Calculated properties

compound	symmetry	case	method	remark	result	experiment
Sc<sub>2</sub>GaAlO<sub>6</sub>	R3	-	SevenNet-0+D3(BJ) (machine-learned potential)	-	shear modulus (Hill average) 82.39 GPa; Young's modulus (Hill average) 215.4 GPa; elastic constant C11 333.3 GPa; elastic constant C12 166.4 GPa; elastic constant C13 115.7 GPa; elastic constant C33 248.3 GPa	-
Pb<sub>2</sub>SnS<sub>3</sub>	P-3m1	-	PBE	-	shear modulus (Hill average) 30.63 GPa; Young's modulus (Hill average) 77.03 GPa; elastic constant C11 91.33 GPa; elastic constant C12 27.68 GPa; elastic constant C13 39.45 GPa; elastic constant C33 80.07 GPa	-
MnFe<sub>2</sub>Pd<sub>3</sub>Ni<sub>6</sub>	Pmm2	-	PET-OMat-S (machine-learned potential)	-	shear modulus (Hill average) 78.47 GPa; Young's modulus (Hill average) 203.1 GPa; Poisson's ratio (Hill average) 0.294; longitudinal speed of sound in a polycrystal 5.362 km/s; transverse speed of sound in a polycrystal 2.896 km/s; elastic Debye temperature 415.8 K	-
NiAgPt2	P4/mmm	-	MACE-MPA-0 (machine-learned potential)	-	shear modulus (Hill average) 60.91 GPa; Young's modulus (Hill average) 163.6 GPa; elastic constant C11 225.7 GPa; elastic constant C12 160.2 GPa; elastic constant C13 141.0 GPa; elastic constant C33 223.8 GPa	-
Li<sub>2</sub>Mn<sub>2</sub>PAs	P4mm	-	MACE-MPA-0 (machine-learned potential)	-	shear modulus (Hill average) 47.66 GPa; Young's modulus (Hill average) 117.0 GPa; Poisson's ratio (Hill average) 0.228; longitudinal speed of sound in a polycrystal 5.532 km/s; transverse speed of sound in a polycrystal 3.284 km/s; elastic Debye temperature 445.2 K	-
SnPI	Cm	-	PET-MAD-S 1.6+D3(BJ) (machine-learned potential)	-	shear modulus (Hill average) 12.75 GPa; Young's modulus (Hill average) 32.87 GPa	-
ordered HgSe<sub>0.5</sub>Te<sub>0.5</sub>	P-4m2	keeping the Cd<sub>2</sub>SeTe lattice	PBEsol	doubtful	shear modulus (Hill average) 11.64 GPa; Young's modulus (Hill average) 32.45 GPa; elastic constant C11 72.69 GPa; elastic constant C12 35.44 GPa; elastic constant C13 45.88 GPa; elastic constant C33 60.10 GPa	-
GeSi<sub>5</sub>	P3m1	-	LDA	-	shear modulus (Hill average) 64.43 GPa; Young's modulus (Hill average) 157.1 GPa; elastic constant C11 187.1 GPa; elastic constant C12 51.32 GPa; elastic constant C13 41.41 GPa	-
In5Sb4As	R3m	-	SevenNet-l3i5 (machine-learned potential)	-	shear modulus (Hill average) 13.10 GPa; Young's modulus (Hill average) 35.35 GPa; elastic constant C11 58.03 GPa; elastic constant C12 30.81 GPa; elastic constant C13 28.12 GPa; elastic constant C33 61.43 GPa	-
SnPtS<sub>4</sub>	C2/m	-	PET-OMat-S+D3(BJ) (machine-learned potential)	-	shear modulus (Hill average) 23.34 GPa; Young's modulus (Hill average) 58.27 GPa; Poisson's ratio (Hill average) 0.248	-
Mg<sub>3</sub>NiSi<sub>2</sub>O<sub>8</sub>	Pmc2<sub>1</sub>	-	SevenNet-l3i5 (machine-learned potential)	-	shear modulus (Hill average) 70.84 GPa; Young's modulus (Hill average) 177.6 GPa; Poisson's ratio (Hill average) 0.253; longitudinal speed of sound in a polycrystal 7.790 km/s; transverse speed of sound in a polycrystal 4.477 km/s; elastic Debye temperature 674.0 K	-
LiZnP	F-43m	-	LDA	-	shear modulus (Hill average) 59.07 GPa; Young's modulus (Hill average) 141.0 GPa; elastic constant C11 144.6 GPa; elastic constant C12 42.57 GPa; elastic constant C44 65.14 GPa	-
wurtzite HgS	-	-	Stillinger-Weber (force field)	-	shear modulus (Hill average) 24.23 GPa; Young's modulus (Hill average) 65.04 GPa; elastic constant C11 102.7 GPa; elastic constant C12 54.01 GPa; elastic constant C13 49.00 GPa; elastic constant C33 107.7 GPa	-
IrCo<sub>2</sub>Ag	P3m1	-	PET-OMat-S (machine-learned potential)	-	shear modulus (Hill average) 70.52 GPa; Young's modulus (Hill average) 186.7 GPa; elastic constant C11 328.4 GPa; elastic constant C12 144.0 GPa; elastic constant C13 98.06 GPa; elastic constant C33 272.0 GPa	-
TiMoN2	Pmm2	-	PET-MAD-S 1.6 (machine-learned potential)	-	shear modulus (Hill average) 191.2 GPa; Young's modulus (Hill average) 457.3 GPa; Poisson's ratio (Hill average) 0.196; longitudinal speed of sound in a polycrystal 8.344 km/s; transverse speed of sound in a polycrystal 5.131 km/s; elastic Debye temperature 787.1 K	-
YCd<sub>4</sub>SbO<sub>4</sub>	P4/mmm	-	r²SCAN	-	shear modulus (Hill average) 33.14 GPa; Young's modulus (Hill average) 88.29 GPa; elastic constant C11 139.2 GPa; elastic constant C12 86.42 GPa; elastic constant C13 55.64 GPa	-
wurtzite AlAs	P63mc	-	PBEsol	-	shear modulus (Hill average) 37.99 GPa; Young's modulus (Hill average) 96.97 GPa; elastic constant C11 128.3 GPa; elastic constant C12 50.65 GPa; elastic constant C13 36.48 GPa	AlAs (F-43m): shear modulus = 44 GPa, Young's modulus = 116 GPa
half-Heusler NiFeSb	-	-	PET-OMat-S (machine-learned potential)	not the ground state	shear modulus (Hill average) 27.65 GPa; Young's modulus (Hill average) 76.71 GPa; elastic constant C11 145.2 GPa; elastic constant C12 97.02 GPa; elastic constant C44 30.33 GPa; Poisson's ratio (Hill average) 0.387	-
NaAg2NbS4	I-42m	-	SevenNet-l3i5 (machine-learned potential)	-	shear modulus (Hill average) 8.62 GPa; Young's modulus (Hill average) 23.93 GPa; elastic constant C11 45.00 GPa; elastic constant C12 31.41 GPa; elastic constant C13 31.30 GPa; elastic constant C33 41.02 GPa	-
Zn<sub>6</sub>SeTe<sub>5</sub>	Cmmm	-	PET-MAD-S 1.6 (machine-learned potential)	-	shear modulus (Hill average) 30.21 GPa; Young's modulus (Hill average) 76.17 GPa; Poisson's ratio (Hill average) 0.261; longitudinal speed of sound in a polycrystal 3.727 km/s; transverse speed of sound in a polycrystal 2.120 km/s; elastic Debye temperature 247.3 K	-
ordered Zr<sub>0.8</sub>Ti<sub>0.2</sub>N	R-3m	-	PET-OMat-S (machine-learned potential)	-	shear modulus (Hill average) 135.1 GPa; Young's modulus (Hill average) 341.3 GPa; elastic constant C11 405.1 GPa; elastic constant C12 142.1 GPa; elastic constant C13 167.9 GPa; elastic constant C33 393.7 GPa	-
Cd<sub>2</sub>MnZnTe<sub>4</sub>	Cm	-	MACE-MPA-0 (machine-learned potential)	-	shear modulus (Hill average) 13.80 GPa; Young's modulus (Hill average) 36.90 GPa; Poisson's ratio (Hill average) 0.337; longitudinal speed of sound in a polycrystal 3.279 km/s; transverse speed of sound in a polycrystal 1.627 km/s; elastic Debye temperature 167.7 K	-
FeSi-type CoGe	-	-	PET-OMat-S (machine-learned potential)	-	shear modulus (Hill average) 71.13 GPa; Young's modulus (Hill average) 183.7 GPa; elastic constant C11 220.6 GPa; elastic constant C12 109.7 GPa; elastic constant C44 83.99 GPa	-
Au3NiSn4	P-3m1	-	MACE-MPA-0 (machine-learned potential)	-	shear modulus (Hill average) 22.32 GPa; Young's modulus (Hill average) 61.19 GPa; elastic constant C11 104.4 GPa; elastic constant C12 71.17 GPa; elastic constant C13 58.38 GPa; elastic constant C33 124.6 GPa	-